DFT results

interstitial O atom in the vicinity of the a-Al2O3/a-InGaZnO4 interface (1.5 Å into the amorphous InGaZnO4 from interface 2, bonded to 1 Al + 1 O at charge 0, bonded to 1 Al + 2 In at charge -2, Fermi level at the VBM of amorphous InGaZnO4, against O2 molecules) was studied in r2SCAN meta-GGA (remark: one site in one model; not checked against measurements), where its formation energy (q = 0) equals 1.03 eV.